First-principles data

[HSE] SnMgSb2 in I-42d, tetragonal, (110) slab, t_film = 4.6 Å: theoretical smallest direct gap = 1.410 eV